Crystal, Space group, Case, Method, Remark, Electron effective mass [electron masses]
CoFCl, "P2₁/m, No. 11", "two-dimensional (2D) nanosheet, layer count 1", mTASK, doubtful, 8.88